Computed values

Crystal  Space group  Case  Functional  Remark  Result
ScNbS4  C2/m  hole transport  HSE06+SOC  -  Seebeck coefficient at 600 K (doping 1e+18 per cm³) 5 μV/K; Seebeck coefficient at 600 K (doping 1e+19 per cm³) 324 μV/K; Seebeck coefficient at 600 K (doping 1e+20 per cm³) 235 μV/K; Seebeck coefficient at 600 K (doping 1e+21 per cm³) 87 μV/K
La2SiO5  P21/c  holes  HSE06+SOC  -  Seebeck coefficient at 600 K (doping 1e+18 per cm³) 700 μV/K; Seebeck coefficient at 600 K (doping 1e+19 per cm³) 501 μV/K; Seebeck coefficient at 600 K (doping 1e+20 per cm³) 305 μV/K; Seebeck coefficient at 600 K (doping 1e+21 per cm³) 123 μV/K
omeiite (OsAs2)  Pnnm  holes  HSE06+SOC  -  Seebeck coefficient at 600 K (doping 1e+18 per cm³) 711 μV/K; Seebeck coefficient at 600 K (doping 1e+19 per cm³) 513 μV/K; Seebeck coefficient at 600 K (doping 1e+20 per cm³) 318 μV/K; Seebeck coefficient at 600 K (doping 1e+21 per cm³) 140 μV/K
SrMg2As2  P-3m1  electron carriers  r²SCAN+SOC  -  Seebeck coefficient at 600 K (doping 1e+18 per cm³) -622 μV/K; Seebeck coefficient at 600 K (doping 1e+19 per cm³) -424 μV/K; Seebeck coefficient at 600 K (doping 1e+20 per cm³) -231 μV/K; Seebeck coefficient at 600 K (doping 1e+21 per cm³) -72 μV/K
Li2CeP2  P-3m1  electrons  r²SCAN+SOC  The undoped crystal's own electrons and holes change the coefficient by 10 μV/K or more up to 10¹⁹ per cm³ at 600 K and up to 10²¹ at 900 K, and the second set's often at heavier doping and lower temperature too. Those values, of which some even have their sign reversed, hang on the gap, and on giving electrons and holes the same relaxation time. r2SCAN usually makes a gap too narrow. HSE06 gives these bands a gap of 1.36 eV; The electrons are so heavy that they may hop rather than move in bands, which the calculation assumes  Seebeck coefficient at 600 K (doping 1e+18 per cm³) 753 μV/K; Seebeck coefficient at 600 K (doping 1e+19 per cm³) -361 μV/K; Seebeck coefficient at 600 K (doping 1e+20 per cm³) -581 μV/K; Seebeck coefficient at 600 K (doping 1e+21 per cm³) -390 μV/K
InTeS  P21/c  hole transport  r²SCAN+SOC  The undoped crystal's own electrons and holes change the coefficient by 10 μV/K or more up to 10¹⁹ per cm³ at 300 K, up to 10²⁰ at 600 K and up to 10²⁰ at 900 K, and the second set's often at heavier doping and lower temperature too. Those values hang on the gap, and on giving electrons and holes the same relaxation time. r2SCAN usually makes a gap too narrow. HSE06 gives these bands a gap of 0.46 eV  Seebeck coefficient at 600 K (doping 1e+18 per cm³) 38 μV/K; Seebeck coefficient at 600 K (doping 1e+19 per cm³) 85 μV/K; Seebeck coefficient at 600 K (doping 1e+20 per cm³) 240 μV/K; Seebeck coefficient at 600 K (doping 1e+21 per cm³) 90 μV/K
RbZn4(BO3)3  P2/c  electrons  r²SCAN+SOC  -  Seebeck coefficient at 600 K (doping 1e+18 per cm³) -488 μV/K; Seebeck coefficient at 600 K (doping 1e+19 per cm³) -292 μV/K; Seebeck coefficient at 600 K (doping 1e+20 per cm³) -120 μV/K
SrWN3  P1  electron carriers  HSE06+SOC  -  Seebeck coefficient at 600 K (doping 1e+18 per cm³) -674 μV/K; Seebeck coefficient at 600 K (doping 1e+19 per cm³) -476 μV/K; Seebeck coefficient at 600 K (doping 1e+20 per cm³) -281 μV/K; Seebeck coefficient at 600 K (doping 1e+21 per cm³) -100 μV/K
SrTiO3  P4mm  electron carriers  r²SCAN+SOC  -  Seebeck coefficient at 600 K (doping 1e+18 per cm³) -666 μV/K; Seebeck coefficient at 600 K (doping 1e+19 per cm³) -469 μV/K; Seebeck coefficient at 600 K (doping 1e+20 per cm³) -283 μV/K; Seebeck coefficient at 600 K (doping 1e+21 per cm³) -136 μV/K
Ag2SiS3  Cmc21  electron carriers  HSE06+SOC  -  Seebeck coefficient at 600 K (doping 1e+18 per cm³) -410 μV/K; Seebeck coefficient at 600 K (doping 1e+19 per cm³) -220 μV/K; Seebeck coefficient at 600 K (doping 1e+20 per cm³) -76 μV/K
Hg2SnSe4  I-4  holes  r²SCAN+SOC  The undoped crystal's own electrons and holes change the coefficient by 10 μV/K or more up to 10¹⁸ per cm³ at 600 K and up to 10¹⁹ at 900 K, and the second set's often at heavier doping and lower temperature too. Those values, of which some even have their sign reversed, hang on the gap, and on giving electrons and holes the same relaxation time. r2SCAN usually makes a gap too narrow. HSE06 gives these bands a gap of 0.91 eV  Seebeck coefficient at 600 K (doping 1e+18 per cm³) 532 μV/K; Seebeck coefficient at 600 K (doping 1e+19 per cm³) 405 μV/K; Seebeck coefficient at 600 K (doping 1e+20 per cm³) 230 μV/K; Seebeck coefficient at 600 K (doping 1e+21 per cm³) 105 μV/K
tetragonal YNbO4  -  hole transport  HSE06+SOC  -  Seebeck coefficient at 600 K (doping 1e+18 per cm³) 807 μV/K; Seebeck coefficient at 600 K (doping 1e+19 per cm³) 608 μV/K; Seebeck coefficient at 600 K (doping 1e+20 per cm³) 410 μV/K; Seebeck coefficient at 600 K (doping 1e+21 per cm³) 215 μV/K
olivine LiInGeO4  -  hole transport  r²SCAN+SOC  -  Seebeck coefficient at 600 K (doping 1e+18 per cm³) 770 μV/K; Seebeck coefficient at 600 K (doping 1e+19 per cm³) 571 μV/K; Seebeck coefficient at 600 K (doping 1e+20 per cm³) 374 μV/K; Seebeck coefficient at 600 K (doping 1e+21 per cm³) 186 μV/K
LaGaOSe2  Pca21  holes  r²SCAN+SOC  -  Seebeck coefficient at 600 K (doping 1e+18 per cm³) 557 μV/K; Seebeck coefficient at 600 K (doping 1e+19 per cm³) 361 μV/K; Seebeck coefficient at 600 K (doping 1e+20 per cm³) 187 μV/K; Seebeck coefficient at 600 K (doping 1e+21 per cm³) 88 μV/K
NbOI3  C2  hole transport  HSE06+SOC  -  Seebeck coefficient at 600 K (doping 1e+18 per cm³) 658 μV/K; Seebeck coefficient at 600 K (doping 1e+19 per cm³) 460 μV/K; Seebeck coefficient at 600 K (doping 1e+20 per cm³) 264 μV/K; Seebeck coefficient at 600 K (doping 1e+21 per cm³) 75 μV/K
CsCuS4  P212121  electron carriers  HSE06+SOC  -  Seebeck coefficient at 600 K (doping 1e+18 per cm³) -770 μV/K; Seebeck coefficient at 600 K (doping 1e+19 per cm³) -571 μV/K; Seebeck coefficient at 600 K (doping 1e+20 per cm³) -372 μV/K; Seebeck coefficient at 600 K (doping 1e+21 per cm³) -168 μV/K
ordered Sr0.8Ca0.2Te  I4/mmm  electron carriers  HSE06+SOC  -  Seebeck coefficient at 600 K (doping 1e+18 per cm³) -563 μV/K; Seebeck coefficient at 600 K (doping 1e+19 per cm³) -366 μV/K; Seebeck coefficient at 600 K (doping 1e+20 per cm³) -178 μV/K; Seebeck coefficient at 600 K (doping 1e+21 per cm³) -49 μV/K
AgC2O2  P21/c  hole transport  r²SCAN+SOC  -  Seebeck coefficient at 600 K (doping 1e+18 per cm³) 757 μV/K; Seebeck coefficient at 600 K (doping 1e+19 per cm³) 559 μV/K; Seebeck coefficient at 600 K (doping 1e+20 per cm³) 361 μV/K; Seebeck coefficient at 600 K (doping 1e+21 per cm³) 168 μV/K
TmBi2O4Cl  P4/mmm  hole transport  r²SCAN+SOC  -  Seebeck coefficient at 600 K (doping 1e+18 per cm³) 692 μV/K; Seebeck coefficient at 600 K (doping 1e+19 per cm³) 495 μV/K; Seebeck coefficient at 600 K (doping 1e+20 per cm³) 302 μV/K; Seebeck coefficient at 600 K (doping 1e+21 per cm³) 144 μV/K
CsNiCl3-type CsCdBr3  -  hole transport  HSE06+SOC  -  Seebeck coefficient at 600 K (doping 1e+18 per cm³) 690 μV/K; Seebeck coefficient at 600 K (doping 1e+19 per cm³) 493 μV/K; Seebeck coefficient at 600 K (doping 1e+20 per cm³) 302 μV/K; Seebeck coefficient at 600 K (doping 1e+21 per cm³) 128 μV/K
BaLa2O4  Fd-3m  hole transport  r²SCAN+SOC  -  Seebeck coefficient at 600 K (doping 1e+18 per cm³) 790 μV/K; Seebeck coefficient at 600 K (doping 1e+19 per cm³) 591 μV/K; Seebeck coefficient at 600 K (doping 1e+20 per cm³) 394 μV/K; Seebeck coefficient at 600 K (doping 1e+21 per cm³) 202 μV/K
BaGa4O7  C2/c  electron carriers  HSE06+SOC  -  Seebeck coefficient at 600 K (doping 1e+18 per cm³) -459 μV/K; Seebeck coefficient at 600 K (doping 1e+19 per cm³) -265 μV/K; Seebeck coefficient at 600 K (doping 1e+20 per cm³) -101 μV/K
Sr3SnSe4  P4/mmm  hole transport  HSE06+SOC  -  Seebeck coefficient at 600 K (doping 1e+18 per cm³) 480 μV/K; Seebeck coefficient at 600 K (doping 1e+19 per cm³) 283 μV/K; Seebeck coefficient at 600 K (doping 1e+20 per cm³) 98 μV/K
SbF5  C2/c  electrons  r²SCAN+SOC  -  Seebeck coefficient at 600 K (doping 1e+18 per cm³) -562 μV/K; Seebeck coefficient at 600 K (doping 1e+19 per cm³) -365 μV/K; Seebeck coefficient at 600 K (doping 1e+20 per cm³) -179 μV/K; Seebeck coefficient at 600 K (doping 1e+21 per cm³) -56 μV/K
CsClO4  Pnma  holes  r²SCAN+SOC  The holes are so heavy that they may hop rather than move in bands, which the calculation assumes  Seebeck coefficient at 600 K (doping 1e+18 per cm³) 917 μV/K; Seebeck coefficient at 600 K (doping 1e+19 per cm³) 718 μV/K; Seebeck coefficient at 600 K (doping 1e+20 per cm³) 520 μV/K; Seebeck coefficient at 600 K (doping 1e+21 per cm³) 321 μV/K
Sc2TiO5  Cmcm  hole transport  r²SCAN+SOC  -  Seebeck coefficient at 600 K (doping 1e+18 per cm³) 718 μV/K; Seebeck coefficient at 600 K (doping 1e+19 per cm³) 520 μV/K; Seebeck coefficient at 600 K (doping 1e+20 per cm³) 324 μV/K; Seebeck coefficient at 600 K (doping 1e+21 per cm³) 146 μV/K
Mg2PdO4  Cmmm  electron carriers  r²SCAN+SOC  -  Seebeck coefficient at 600 K (doping 1e+18 per cm³) -721 μV/K; Seebeck coefficient at 600 K (doping 1e+19 per cm³) -523 μV/K; Seebeck coefficient at 600 K (doping 1e+20 per cm³) -327 μV/K; Seebeck coefficient at 600 K (doping 1e+21 per cm³) -148 μV/K
BaGa2O4  Cmc21  electron carriers  HSE06+SOC  -  Seebeck coefficient at 600 K (doping 1e+18 per cm³) -457 μV/K; Seebeck coefficient at 600 K (doping 1e+19 per cm³) -263 μV/K; Seebeck coefficient at 600 K (doping 1e+20 per cm³) -99 μV/K
YMgIn  P-62m  hole transport  HSE06+SOC  -  Seebeck coefficient at 600 K (doping 1e+18 per cm³) -19 μV/K; Seebeck coefficient at 600 K (doping 1e+19 per cm³) -19 μV/K; Seebeck coefficient at 600 K (doping 1e+20 per cm³) -17 μV/K; Seebeck coefficient at 600 K (doping 1e+21 per cm³) 37 μV/K
ordered HgSn0.5Si0.5P2  I-4  electron carriers  HSE06+SOC  -  Seebeck coefficient at 600 K (doping 1e+18 per cm³) -283 μV/K; Seebeck coefficient at 600 K (doping 1e+19 per cm³) -123 μV/K; Seebeck coefficient at 600 K (doping 1e+20 per cm³) -89 μV/K
RbSbS2  P-1  hole transport  r²SCAN+SOC  -  Seebeck coefficient at 600 K (doping 1e+18 per cm³) 767 μV/K; Seebeck coefficient at 600 K (doping 1e+19 per cm³) 568 μV/K; Seebeck coefficient at 600 K (doping 1e+20 per cm³) 370 μV/K; Seebeck coefficient at 600 K (doping 1e+21 per cm³) 174 μV/K
ordered LiTa0.5Nb0.5O3  P4mm  electron carriers  HSE06+SOC  -  Seebeck coefficient at 600 K (doping 1e+18 per cm³) -613 μV/K; Seebeck coefficient at 600 K (doping 1e+19 per cm³) -415 μV/K; Seebeck coefficient at 600 K (doping 1e+20 per cm³) -220 μV/K; Seebeck coefficient at 600 K (doping 1e+21 per cm³) -51 μV/K